Q: What does GGA-PBEsol give for Zn3SSeTe (100) (Imm2) (8.1 Å thin film)?
A: The ionisation energy is 5.30 eV.